Calculated properties

At the r2SCAN on HSE06 geometries level, Si on the C site adjacent to Si-site vanadium in 4H-SiC (4H polytype, charge +2, spin 1/2, on the hexagonal site of C and the hexagonal site of Si, about Cs symmetry, nucleus: C with 4 Si at 1.84 to 1.89 Å, 3.68 Å from the atom with the most spin, mean of 2 alike) (remark: in a test radical the isotropic part was over 25% off the all-electron value) shows an isotropic HFCC for ¹³C of 5.39 MHz and a dipolar part of the ¹³C hyperfine interaction, (A∥ − A_iso)/2 of 0.90 MHz.